First-principles data

Task: estimate the r2SCAN+rVV10 result for FeN [F-43m].
Answer: maximum local moment m_max 3.15 Bohr magnetons, J_s 0.00 T and FM stabilisation energy against the most favourable competing order -225 meV per magnetic atom